According to DFT (LDA), an atomically thin sheet of nickel disulfide has a CBM depth below vacuum of 4.7 eV.

According to DFT-r2SCAN, the Ag2HgSiSeTe3(010) surface in Cm (8.8 Å film) has a CBM depth below vacuum of 4.1 eV.

At the DFT-PBEsol level, the Pb4SnS4Se(010) surface in Cm (4.2 Å film) shows a CBM depth below vacuum of 3.2 eV.

At the N12-SX level, the Ag2Zn2TeO6(010) surface in C2/m (13.8 Å film) shows a CBM depth below vacuum of 3.4 eV.